Si(OEt)4 adsorbed on a free monolayer of MoS2, with one top S in 16 missing, adsorbed without dissociation, 0.72/nm²; r²SCAN+rVV10; closest-contact distance between adsorbate H and surface S atoms not bonded to each other 2.84 Å